First-principles data

CaIrH3 (space group Pm-3m) (element: Ir) was studied in r²SCAN, harmonic, where its RMS displacement of Ir along one axis at 298 K (r2SCAN) equals 0.071 Å.